Q: What does transition-state theory on HSE06-D3(BJ)//r2SCAN+rVV10 give for tricarbonyl(trimethylenemethane)ruthenium adsorbed on a full inhibitor layer of benzoic acid (bound by PhCOOH + NH2* → C7H5O2* + NH3; 4.3 per nm²), less one molecule per cell, on amorphous Si3N4 with 4.3 NH2 and 4.3 NH per nm² (1.16 nm² cell) (remark: not checked against measurements; one patch of a glass that a learned potential made; the slab has a lower form; with estimated vibrations)?
A: The log10 of the molecular desorption rate constant in s⁻¹ at 150 °C is 11.6 and the log10 of the molecular desorption rate constant in s⁻¹ at 250 °C is 12.8.

Task: estimate the transition-state theory on rev-vdW-DF2//r2SCAN+rVV10 result for (cyclopentadienyl)tris(dimethylamido)hafnium adsorbed on a full inhibitor layer of bis(dimethylamino)dimethylsilane (bound by SiMe2(NMe2)2 + H* → SiC4H12N* + C2H7N; 2.1 per nm²) on amorphous SiO2 with 4.1 OH per nm² (1.45 nm² cell) (remark: not checked against measurements; one patch of a glass that a learned potential made; the slab has a lower form; with estimated vibrations).
Answer: log10 of the molecular desorption rate constant in s⁻¹ at 150 °C 11.7

Q: What does transition-state theory on optB88-vdW//r2SCAN+rVV10 give for tetrakis(dimethylamido)hafnium adsorbed on a full inhibitor layer of methanesulfonic acid (bound by MeSO3H → CH3SO3* + ½ H2; 5.4 per nm²) on bare (111) face of copper (simulation cell cross-section 1.48 nm²) (remark: not checked against measurements; the reference layer relaxed to a lower form; with estimated vibrations)?
A: The log10 of the molecular desorption rate constant in s⁻¹ at 150 °C is 10.6 and the log10 of the molecular desorption rate constant in s⁻¹ at 250 °C is 12.2.

Task: estimate the transition-state theory on r2SCAN+rVV10 result for tetrakis(dimethylamido)hafnium adsorbed on a full inhibitor layer of isopropanol (bound by iPrOH → C3H7O* + ½ H2; 3.8 per nm²) on bare Ru(0001) (1.57 nm² cell) (remark: not checked against measurements; with estimated vibrations).
Answer: log10 of the molecular desorption rate constant in s⁻¹ at 150 °C 12.8

Q: What does transition-state theory on rev-vdW-DF2//r2SCAN+rVV10 give for H2 adsorbed on Si(100)-(2×1) with H-Si-Si-H surface dimers (one H per dimer atom) (simulation cell cross-section 1.18 nm²) (remark: not checked against measurements)?
A: The log10 of the molecular desorption rate constant in s⁻¹ at 150 °C is 12.8, the log10 of the molecular desorption rate constant in s⁻¹ at 250 °C is 12.8, the log10 of the molecular desorption rate constant in s⁻¹ at 350 °C is 12.7 and the log10 of the molecular desorption rate constant in s⁻¹ at 450 °C is 12.6.

Q: What does transition-state theory on r2SCAN+rVV10 give for (cyclopentadienyl)trimethoxohafnium adsorbed on a full inhibitor layer of bis(dimethylamino)dimethylsilane (bound by SiMe2(NMe2)2 → SiC4H12N* + C2H6N*; 1.3 per nm²) on bare (110) face of tungsten (simulation cell cross-section 1.48 nm²) (remark: not checked against measurements; with estimated vibrations)?
A: The log10 of the molecular desorption rate constant in s⁻¹ at 150 °C is 11.8.

Task: estimate the transition-state theory on r2SCAN+rVV10 result for (benzene)(1,3-cyclohexadiene)ruthenium adsorbed on a full inhibitor layer of acetylacetone (enol) (bound by Hacac → C5H7O2* + ½ H2; 3.4 per nm²) on bare TiN(100) surface (simulation cell cross-section 1.78 nm²) (remark: not checked against measurements; its electronic state is in doubt; with estimated vibrations).
Answer: log10 of the molecular desorption rate constant in s⁻¹ at 150 °C 11.9

Q: What does transition-state theory on HSE06-D3(BJ)//r2SCAN+rVV10 give for tricarbonyl(trimethylenemethane)ruthenium adsorbed on a full inhibitor layer of bis(dimethylamino)dimethylsilane (bound by SiMe2(NMe2)2 + H* → SiC4H12N* + C2H7N; 1.7 per nm²) on amorphous HfO2 surface with an OH density of 6.7 nm⁻² (simulation cell cross-section 1.19 nm²) (remark: not checked against measurements; one patch of a glass that a learned potential made; with estimated vibrations)?
A: The log10 of the molecular desorption rate constant in s⁻¹ at 150 °C is 11.6 and the log10 of the molecular desorption rate constant in s⁻¹ at 250 °C is 12.7.

Q: What does transition-state theory on ωB97M-V//r2SCAN+rVV10 give for a full inhibitor layer of aniline (bound by aniline → aniline*) on a-Al2O3 (F coverage: 7.2 nm⁻²) (1.11 nm² supercell, coverage of 0.9 molecules/nm²) (remark: r2SCAN+rVV10 missed its lab check on layers' densities and losses; one more molecule would fit; one patch of a glass that a learned potential made; the slab has a lower form)?
A: The log10 of the molecular desorption rate constant in s⁻¹ at 150 °C is -5.3, the log10 of the molecular desorption rate constant in s⁻¹ at 250 °C is -0.8, the log10 of the molecular desorption rate constant in s⁻¹ at 350 °C is 2.2 and the log10 of the molecular desorption rate constant in s⁻¹ at 450 °C is 4.4.